Computed values

At the r²SCAN level, triclinic ordered Mg₀.₅Hg₀.₅Se in P1, #1 shows a calculated largest energy gap near the Fermi level of 1.325 eV and a calculated energy gap between occupied and unoccupied states of 1.325 eV.
According to DSH, orthorhombic Al₇P₆As in Imm2, #44 has a calculated largest energy gap near the Fermi level of 2.379 eV and a calculated energy gap between occupied and unoccupied states of 2.379 eV.
According to AM05, orthorhombic Cu₂InAlO₄ in Pmma, #51 has a calculated largest energy gap near the Fermi level of 0.990 eV and a calculated energy gap between occupied and unoccupied states of 0.990 eV.
At the r2SCAN0 level, a magnesium dopant on a sodium site (MgNa) in rhombohedral Cs₂NaCoF₆ in R3̄m, #166 (1 in 4) (remark: doubtful) shows a calculated largest energy gap near the Fermi level of 3.716 eV.